When the lanthanum nickel oxide LaNiO<sub>3</sub> [Pnma] is calculated with r²SCAN, the total magnetic moment per atom is 0.2 μB/atom.
We ran r²SCAN on the (210) facet of CdAg<sub>2</sub>GeS<sub>4</sub> [Pna2<sub>1</sub>] (Ag termination above AgS) and found that its surface relaxation Δz of the outer Ag atoms (relative to the slab center, outward positive) is -0.61 angstrom.
When the random-alloy phase of Se<sub>0.938</sub>Fe<sub>0.062</sub>O<sub>2</sub> [P4<sub>2</sub>/mbc] is calculated with r2SCAN+rVV10 (remark: The cell didn't keep the structure that is given, since its atoms moved up to 1.2 Å from their sites and it was strained by 5%, so its values are those of a distorted form), the E<sub>mix</sub> is 31.1 meV atom⁻¹, the interaction parameter Ω is 1.591 eV per shared site, the spin magnetisation per atom is 0.08 μB/atom, the D<sub>calc</sub> is 4.21 g/cm^3 and the deviation from Vegard's law, (V − V<sub>Vegard</sub>)/V<sub>Vegard</sub> is 1.6 %.
When In<sub>i</sub> in calcium indium arsenide Ca<sub>3</sub>In<sub>2</sub>As<sub>4</sub> [Pnnm] is calculated with r2SCAN+rVV10 with HSE06 band edges, the ZPL energy for electron capture by the +2 charge state is 0.57 eV, the Franck-Condon shift d<sub>FC</sub> for capture of an electron by a center of charge +2 is 0.26 eV, the free-to-bound emission peak (radiative electron capture, initial q = +2) is 0.31 eV and the 300 K emission peak width (FWHM) for capture of a CBM electron by the +2 charge state is 0.28 eV.
We ran r2SCAN with HSE06 band edges on Si on Ga's site in BaGa2Si2O8 [C2/c] (site 8f at 0.08 0.12 0.53, in the growth that favours it most) (remark: further charges may be stable) and found that its formation energy (charge +1, Fermi level at VBM) is -4.21 eV.
When N<sub>Sb</sub> in calcium gold antimonide Ca<sub>2</sub>AuSb [Fm-3m] is calculated with r2SCAN+rVV10 with HSE06 band edges, the no. of unpaired e⁻ (charge 0) is 0.00 and the no. of unpaired e⁻ (charge -1) is 1.
We ran CCSD(T) embedded in RPA+ on Fe hopping between interstitial positions in silica (α-quartz, +2 charge state, unpaired electrons: 4) (remark: this method missed its lab check) and found that its [0 0 1] migration barrier is 0.08 eV.
When the (010) facet of strontium tin vanadium oxide Sr<sub>2</sub>SnVO<sub>6</sub> [P2<sub>1</sub>/c] (O termination above O and Sr<sub>2</sub>SnVO<sub>2</sub>, from the bulk band edges) is calculated with r2SCAN+U, the E<sub>vac</sub> − E<sub>CBM</sub> is 4.2 eV.
We ran r2SCAN+rVV10 on the random-alloy phase of Bi<sub>1.267</sub>As<sub>0.733</sub>Te<sub>3</sub> [R-3m] and found that its E<sub>mix</sub> is 14.9 meV atom⁻¹, its interaction parameter Ω is 0.160 eV per shared site, its D<sub>calc</sub> is 7.05 g/cm^3 and its deviation from Vegard's law, (V − V<sub>Vegard</sub>)/V<sub>Vegard</sub> is 1.8 %.
We ran r2SCAN+rVV10 with HSE06 band edges on V<sub>Te</sub> in InSiTe<sub>3</sub> [P-31m] and found that its (2+/1+) charge transition level above the VBM is 0.24 eV, its (2+/1+) charge transition level below the CBM is 0.71 eV, its (1+/0) charge transition level above the VBM is 0.27 eV and its (1+/0) charge transition level below the CBM is 0.69 eV.
When vanadium at the Zn position in silver zinc gallium telluride AgZnGaTe<sub>3</sub> [Cm] is calculated with r2SCAN+rVV10 with HSE06 band edges, the (1+/0) charge transition level above the VBM is 0.19 eV and the (1+/0) charge transition level below the CBM is 0.78 eV.
When a random alloy of Bi0.75Eu0.25VO4 [I41/amd] is calculated with r²SCAN, the mean magnitude of m<sub>s</sub>(Eu) inside atomic spheres is 5.94 Bohr magnetons.
We ran r²SCAN on the (101) facet of U<sub>3</sub>Si<sub>2</sub>C<sub>2</sub> [I4/mmm] (Si termination above C) and found that its mean tensile surface stress (τ<sub>11</sub> + τ<sub>22</sub>)/2 is -0.9 N/m.
When Cl<sub>O</sub> in scheelite-type potassium pertechnetate [I4<sub>1</sub>/a] is calculated with HSE06, the (1+/0) charge transition level above the VBM is 2.71 eV, the (1+/0) charge transition level below the CBM is 2.06 eV, the (0/1-) charge transition level above the VBM is 4.51 eV and the (0/1-) charge transition level below the CBM is 0.26 eV.
When the (001) facet of barium magnesium selenide BaMg<sub>2</sub>Se<sub>3</sub> [Immm] (Mg termination above Se, from the bulk band edges) is calculated with HSE06, the valence band maximum below the vacuum level is 5.3 eV.
We ran HSE06 on the (100) surface of SnGeO4 [Cmmm] (ending in O over SnGeO2, from the bulk band edges) and found that its E<sub>vac</sub> − E<sub>CBM</sub> is 6.6 eV.